- NbBiO5 (P4/n, tetragonal): DFT (PBEsol) (remark: doubtful) static dielectric constant 72.6
- NaRa2O6Cl (Fm-3m, cubic): r²SCAN+D3(BJ) static dielectric constant 12.2
- LuCoH6 (R-3m, rhombohedral), +2.25% biaxial strain in the (0001) plane: DFT (PBEsol) static dielectric constant 72.2
- Cd4MgTe5 (I-4m2): DFT (r2SCAN) static dielectric constant 9.9